DFT results

RPBE predicts that C at a vacancy of Al near Al on Ru's site in Ru2Al3 (space group I4/mmm) (remark: not checked against measurements) has a formation energy relative to that of interstitial C next to a vacancy of Ru of -0.34 eV.